- PdMn (space group Pm-3m), fixed MnHg cell: DFT-PBE density of states N(E) averaged over approximately EF ± 0.4 eV 0.600 states/eV per atom, maximum local spin moment 4.149 μB [experiment: unstrained PdMn (CuAuI type, P4/mmm): ordered moment 4.4 μB (for Mn, 298 K, neutron diffraction)]
- TaNbGe2 (space group P4/mmm): DFT-PBE formation energy per atom 0.00 eV atom⁻¹
- ScIn2AlO6 (space group Cm): DFT-PBE reciprocal of the direction-averaged inverse hole effective mass 3.316 m_0
- PAsO4 (space group Pnma), biaxial ε∥ = -2.4%, (001) plane: rev-vdW-DF2 calculated direct gap Eg,dir 4.771 eV
- NbMoO4 (space group C2/m), +2.4% biaxial strain in the (010) plane: DFT-PBEsol density of states N(E) averaged over approximately EF ± 0.4 eV 0.337 states/eV per atom, ΔE vs. the undeformed cell 16.02 meV atom⁻¹, mean in-plane stress σ∥ (positive = tensile) 9.345 GPa
- TaNbW2O8 (space group Cmmm): DFT-PBE density of states N(E) averaged over approximately EF ± 0.4 eV 0.368 states/eV per atom
- AuCuIn4 (space group I422): PET-OMat-S (machine-learned potential) bulk modulus B0 61 GPa
- Co17Tm2B3 (space group R-3m): DFT-PBE formation energy per atom -0.09 eV atom⁻¹